Computed values

formula; system; theory; remark; binding energy relative to the free atom (positive = bound) [eV]
adsorbed Zn monomer on the p(2×2) buckled-dimer phase of clean Si(100); non-reacted adsorption configuration; rev-vdW-DF2; the same calculation in r2SCAN+rVV10 missed its lab check; 1.07